First-principles data

crystal & symmetry & case & functional & remark & defect formation enthalpy ΔH$_f$ [eV] \\
\hline
monoclinic NbVO$_4$ & #15 & neutral vacancy on the vanadium sublattice, 24-atom cell, from the pure elements & HSE06 hybrid DFT & - & 5.97 \\
hexagonal NbW$_2$TiSe$_8$ & #187 & neutral Nb-on-W antisite, 36-atom cell, from the pure elements & MS-B86bl & doubtful: it includes the strain energy of another functional's geometry & -1.05 \\
tetragonal SnTa$_3$ & #123 & neutral Sn-on-Ta antisite (site 1 of 2), 32-atom cell, Sn-rich & HSE06 hybrid DFT & doubtful: it includes the strain energy of another functional's geometry & 1.02 \\
cubic RuScK$_2$O$_6$ & #225 & neutral Sc-on-Ru antisite, 40-atom cell, from the pure elements & DFT (PBEsol) & - & -0.65 \\
tetragonal Pd$_{14}$MnMg & #123 & neutral vacancy on the Pd sublattice (site 2 of 5), 32-atom cell, from the pure elements & DFT (PBEsol) & - & 1.38 \\
trigonal Sn$_2$Ga$_3$PtY$_3$ & #157 & neutral vacancy on the Sn sublattice, 27-atom cell, from the pure elements & DFT (PBEsol) & - & 1.33 \\
Y8NSe3S3 & R-3m & neutral Y vacancy (5-fold site), 30-atom cell, from the pure elements & DFT (PBEsol) & - & 2.02 \\
Nb2AuC & R-3m & neutral Nb interstitial, 28-atom cell, from the pure elements & DFT (PBEsol) & - & 2.32 \\
triclinic Zn$_3$Cd$_3$S$_4$Se$_2$ & #1 & neutral vacancy on the Cd sublattice (next to 2 S and 2 Se), 36-atom cell, from the pure elements & r2SCAN meta-GGA & - & 3.94 \\
YHBrI & - & neutral vacancy on the Y sublattice in a sheet, 36-atom cell, from the pure elements & DFT (PBEsol) & - & 9.33 \\
monoclinic InSc$_3$Y$_2$N$_6$ & #10 & neutral vacancy on the N sublattice (next to 1 In, 3 Sc and 2 Y), 24-atom cell, from the pure elements & mBEEF & doubtful: it includes the strain energy of another functional's geometry & 3.30 \\
orthorhombic Zn$_5$Mg$_2$Te$_7$ & #44 & neutral vacancy on the Zn sublattice (site 2 of 3), 28-atom cell, from the pure elements & HSE06 hybrid DFT & doubtful: it includes the strain energy of another functional's geometry & 3.30 \\